Computed values

r2SCAN predicts that a (110)-oriented tetragonal SrRh₂F₁₁ surface (I4/mcm, #140) (terminated by 4 F over Rh₂F₃ (out of Rh₂F₄) and 4 F, from the bulk band edges) has an electron affinity (EA) of 8.68 eV.